| Crystal | Symmetry | Theory | Result |
|---|---|---|---|
| HfMo | Cmm2 | r2SCAN | crystal density 12.35 g cm⁻³; mean nearest-neighbor separation 2.696 angstrom; cell length a 3.285 angstrom; unit-cell edge length b 4.914 angstrom; lattice constant c 13.72 angstrom; average Hf-site bond length (first coordination sphere) 3.101 angstrom |
| CsRbZnSe | F-43m | r2SCAN | crystal density 4.034 g cm⁻³; mean nearest-neighbor separation 3.647 angstrom; cell length a 8.421 angstrom; average of the 8 shortest interatomic distances from the Se site 3.647 angstrom |